At the r2SCAN+rVV10 level, RbCdNpTe3 (No. 11) shows an electron effective mass m* of 0.47 m_e.
At the r²SCAN level, RbSb(PO4)2 (No. 147) shows an electron effective mass m* of 1.10 m_e.
At the r2SCAN+rVV10 level, C12H14AgN7O3 (No. 15) shows an electron effective mass m* of 17.00 m_e.
At the r2SCAN+rVV10 level, C2H2N4O3 (P21/c) shows an electron effective mass m* of 6.80 m_e.
At the r2SCAN+rVV10 level, AsTe (No. 5) shows an electron effective mass m* of 0.43 m_e.
At the r2SCAN+U level, FrMnF3 (No. 166) shows an electron effective mass m* of 0.41 m_e.
According to r²SCAN, PbHg2TeO6 (R-3) has an electron effective mass m* of 0.48 m_e.
At the r2SCAN+rVV10 level, Cs2Sc2US6 (No. 12) shows an electron effective mass m* of 3.70 m_e.
According to r²SCAN, CdGa2SeS3 (No. 1) has an electron effective mass m* of 0.23 m_e.
At the r²SCAN level, PrY3S6 (P21/m) shows an electron effective mass m* of 0.74 m_e.
At the r2SCAN+U level, inverse spinel NiMn2O4 (No. 74) shows an electron effective mass m* of 0.99 m_e.
At the r2SCAN+U level, Ca2NiSbO6 (No. 2) shows an electron effective mass m* of 4.00 m_e.
According to r²SCAN, KHoMo2O8 (No. 60) has an electron effective mass m* of 4.10 m_e.
According to r2SCAN+U+rVV10, Na2HgMnI6 (No. 146) has an electron effective mass m* of 3.60 m_e.
At the r2SCAN+U level, K2MnCl6 (No. 225) shows an electron effective mass m* of 1.30 m_e.
At the r2SCAN+U level, KBe2MoF8 (R-3) shows an electron effective mass m* of 37.00 m_e.